gas-phase reaction W(CO)5(NH3) → W(CO)5 + NH3; a collision-limit estimate on ωB97M-V//PBE0-D3(BJ) (remark: not checked against measurements); upper bound on log10(k∞/s⁻¹) at 200 °C: 2.7; upper bound on log10(k∞/s⁻¹) at 300 °C: 5.3; upper bound on log10(k∞/s⁻¹) at 400 °C: 7.1
gas-phase reaction [BeH2]2 → 2 BeH2; a collision-limit estimate on PBE0-D3(BJ) (remark: not checked against measurements); upper bound on log10(k∞/s⁻¹) at 200 °C: 0.2; upper bound on log10(k∞/s⁻¹) at 300 °C: 3.0; upper bound on log10(k∞/s⁻¹) at 400 °C: 4.9
gas-phase reaction Zr(NMe2)2(OH)2 → Zr(NMe2)(OH)2 + NMe2; a collision-limit estimate on ωB97M(2)//PBE0-D3(BJ) (remark: not checked against measurements); upper bound on log10(k∞/s⁻¹) at 200 °C: -20.6; upper bound on log10(k∞/s⁻¹) at 300 °C: -13.8; upper bound on log10(k∞/s⁻¹) at 400 °C: -9.0
gas-phase reaction InCl2(OEt) → InCl2 + OEt; a collision-limit estimate on ωB97M-V//PBE0-D3(BJ) (remark: not checked against measurements); upper bound on log10(k∞/s⁻¹) at 200 °C: -11.6; upper bound on log10(k∞/s⁻¹) at 300 °C: -6.1; upper bound on log10(k∞/s⁻¹) at 400 °C: -2.3